We ran r²SCAN+rVV10 on GaMe adsorbed on hydroxylated α-Al2O3(0001), with 15.3 bridging OH per nm² (coverage 0.73 per nm², intact) and found that its deformation energy of the surface is 0.16 eV, its deformation energy of the adsorbate is 0.01 eV, its interaction energy of the deformed adsorbate and surface is -1.09 eV, its nonlocal dispersion term of the adsorption energy is -0.24 eV, its zero-point energy change on adsorption is 0.06 eV and its highest harmonic wavenumber of the adsorbate is 3070 cm-1. We ran r²SCAN+rVV10 on Mg(EtCp)2 adsorbed on α-cristobalite SiO2(101) with 4.9 single silanols per nm² (coverage 0.61 per nm², intact) and found that its deformation energy of the surface is 0.18 eV, its deformation energy of the adsorbate is 0.36 eV, its interaction energy of the deformed adsorbate and surface is -1.46 eV and its nonlocal dispersion term of the adsorption energy is -0.57 eV.